[PBEsol+D3(BJ)] CsNa2SbSe4 (I-42m, No. 121), under uniaxial strain of +1.6% in the [100] direction, other dimensions fixed: CBM effective mass = 0.37 m0